According to DFT-LDA, a (100)-oriented surface of calcium magnesium phosphide (CaMgP) (I4/mmm) (8.2 Å thick) has a γ_surf of 1.06 J/m².

At the hybrid DFT (HSE06) level, the (100) surface of Ti3InN (C2/m) (13.3 Å film) (remark: doubtful: it includes the strain energy of another functional's geometry) shows a γ_surf of 1.73 J/m².

At the hybrid DFT (HSE06) level, a (001)-oriented surface of potassium indium bromide (K4InBr5) (I4/m) (9.8 Å thick) shows a γ_surf of 0.10 J/m².

According to DFT (r2SCAN), a (10-10)-oriented surface of Sc-Ag-Zn compound ScAg3Zn2 (P6_3/mmc) (11.6 Å thick) has a γ_surf of 1.21 J/m².

At the MACE-MPA-0 (machine-learned potential) level, a (100)-oriented surface of molybdenum nickel silicide (MoNi2Si2) (P4/mbm) (6.7 Å thick) shows a γ_surf of 2.27 J/m².

At the DFT (PBEsol) level, a (110)-oriented surface of thallium mercury bromide (Tl2HgBr4) (C2/m) (8.4 Å thick) shows a γ_surf of 0.12 J/m².

According to HSE03, a (10-10)-oriented surface of yttrium palladium antimonide (YPd2Sb) (P6_3/mmc) (11.7 Å thick) (remark: doubtful: it includes the strain energy of another functional's geometry) has a γ_surf of 1.33 J/m².

According to r²SCAN+rVV10, the (11-20) surface of NaTl2CrCl6 (P-3m1) (6.9 Å film) (remark: doubtful: it includes the strain energy of another functional's geometry) has a γ_surf of 0.18 J/m².

According to DFT (PBEsol), a (100)-oriented surface of magnesium lanthanum iridium silicide (MgLaIrSi2) (I-4m2) (6.2 Å thick) has a γ_surf of 1.57 J/m².

According to LDA (VWN), a (111)-oriented surface of cubic TiAl3 (11.4 Å thick) (remark: doubtful: it includes the strain energy of another functional's geometry) has a γ_surf of 1.22 J/m².

According to hybrid DFT (HSE06), a (11-20)-oriented surface of titanium germanide (Ti2Ge) (P6_3/mmc) (13.4 Å thick) (remark: doubtful: it includes the strain energy of another functional's geometry) has a γ_surf of 1.85 J/m².

According to PET-OMat-S (machine-learned potential), a (010)-oriented surface of barium gold nitride (Ba2AuN2) (C2/c) (8.5 Å thick) has a γ_surf of 0.44 J/m².

According to r²SCAN+SOC, the (110) surface of IrGaGe2 (Cmcm) (3.6 Å film) has a γ_surf of 0.91 J/m².

At the SevenNet-0 (machine-learned potential) level, a (100)-oriented surface of Pt-Cu-Sn compound Pt4Cu3Sn (I4/mmm) (6.0 Å thick) shows a γ_surf of 1.50 J/m².

According to WC, a (010)-oriented surface of Fe-Co-Ni compound Fe2CoNi3 (Cmmm) (5.2 Å thick) (remark: doubtful: it includes the strain energy of another functional's geometry) has a γ_surf of 3.00 J/m².

According to DFT-LDA, a (110)-oriented surface of Sc-Hf-Zn compound ScHfZn2 (Fm-3m) (6.9 Å thick) (remark: doubtful: it includes the strain energy of another functional's geometry) has a γ_surf of 1.97 J/m².

According to PET-OMat-S (machine-learned potential), the (100) surface of MgCe2Ni2 (P4/mbm) (11.2 Å film) has a γ_surf of 1.02 J/m².

According to DFT (r2SCAN), a (10-10)-oriented surface of scandium oxide (ScO) (R-3m) (9.5 Å thick) has a γ_surf of 1.29 J/m².

According to MEAM (force field), a (100)-oriented surface of Mn-Fe-Co compound Mn2Fe2Co3 (Imm2) (3.6 Å thick) has a γ_surf of 2.01 J/m².

According to PBEsol+SOC, a (100)-oriented surface of calcium palladium gallium germanide (CaPdGa2Ge) (I4mm) (6.2 Å thick) (remark: doubtful: it includes the strain energy of another functional's geometry) has a γ_surf of 1.04 J/m².

At the hybrid DFT (HSE06) level, a (001)-oriented surface of Sc-Ir-Ga compound ScIrGa2 (P2_1/m) (4.8 Å thick) (remark: doubtful: it includes the strain energy of another functional's geometry) shows a γ_surf of 1.45 J/m².

At the hybrid DFT (HSE06) level, a (100)-oriented surface of Cs2GeCl5Br (I4mm) (14.7 Å thick) shows a γ_surf of 0.09 J/m².

At the rev-vdW-DF2 level, a (11-20)-oriented surface of tungsten molybdenum aluminum nitride (WMo2AlN4) (P3m1) (5.9 Å thick) (remark: doubtful: it includes the strain energy of another functional's geometry) shows a γ_surf of 1.61 J/m².

According to DFT (PBEsol), a (010)-oriented surface of Ni2GeSi (Pmc2_1) (11.3 Å thick) has a γ_surf of 2.24 J/m².